{"compound": "InBr2Cl", "space_group": "C2", "method": "r2SCAN+rVV10", "elastic constant C44 [GPa]": 6.3, "elastic constant C55 [GPa]": 4.8, "elastic constant C66 [GPa]": 12.9, "elastic constant C15 [GPa]": 1.3, "elastic constant C25 [GPa]": -1.5, "elastic constant C35 [GPa]": -0.5}